crystal & symmetry & system & functional & result \\
\hline
Al$_8$GaAu$_3$ & Pm$\bar{3}$m, cubic & hydrogen interstitial & r2SCAN & effective volume of one added hydrogen atom 8.1 Å^3; ΔM$_{tot}$ of the cell on adding one H atom 0.00 μB \\
wurtzite BP & P63mc & interstitial H & r²SCAN+rVV10 & effective volume of one added hydrogen atom 7.1 Å^3; ΔM$_{tot}$ of the cell on adding one H atom 0.98 μB \\
SnCd$_2$GeP$_4$ & I$\bar{4}$, tetragonal & hydrogen interstitial & r2SCAN & effective volume of one added hydrogen atom 15.7 Å^3; ΔM$_{tot}$ of the cell on adding one H atom 0.00 μB \\
SnInCuNiZr$_2$ & R3m, rhombohedral & hydrogen interstitial & LDA & effective volume of one added hydrogen atom 2.2 Å^3; ΔM$_{tot}$ of the cell on adding one H atom 0.00 μB \\
WBeN$_2$ & P6$_3$mc, hexagonal & hydrogen interstitial & r2SCAN & effective volume of one added hydrogen atom 3.2 Å^3; ΔM$_{tot}$ of the cell on adding one H atom 0.00 μB \\
CaCeAlSiO6 & R3 & interstitial H & r²SCAN+U & effective volume of one added hydrogen atom 7.0 Å^3; ΔM$_{tot}$ of the cell on adding one H atom -1.32 μB \\
SnGa$_2$BeAs$_4$ & I$\bar{4}$, tetragonal & hydrogen interstitial & r2SCAN & effective volume of one added hydrogen atom 17.6 Å^3 \\
W$_2$AlLiN$_4$ & Pnnm, orthorhombic & hydrogen interstitial & r2SCAN & effective volume of one added hydrogen atom 2.6 Å^3; ΔM$_{tot}$ of the cell on adding one H atom 0.00 μB \\
SnAl$_2$BeAs$_4$ & I$\bar{4}$, tetragonal & hydrogen interstitial & r²SCAN+rVV10 & effective volume of one added hydrogen atom 12.5 Å^3; ΔM$_{tot}$ of the cell on adding one H atom 0.00 μB \\
SnZn$_2$GeP$_4$ & I$\bar{4}$, tetragonal & hydrogen interstitial & r2SCAN & effective volume of one added hydrogen atom 12.7 Å^3; ΔM$_{tot}$ of the cell on adding one H atom 0.00 μB \\
AlNi$_2$Si$_3$ & Pn$\bar{3}$m, cubic & hydrogen interstitial & r2SCAN & effective volume of one added hydrogen atom 2.8 Å^3; ΔM$_{tot}$ of the cell on adding one H atom 0.00 μB \\
SnAlGaMgN$_4$ & I$\bar{4}$, tetragonal & hydrogen interstitial & r2SCAN & effective volume of one added hydrogen atom 7.4 Å^3; ΔM$_{tot}$ of the cell on adding one H atom 0.96 μB \\
tungsten dinitride & P6$_4$22, hexagonal & hydrogen interstitial & r2SCAN & effective volume of one added hydrogen atom -9.6 Å^3; ΔM$_{tot}$ of the cell on adding one H atom 0.00 μB \\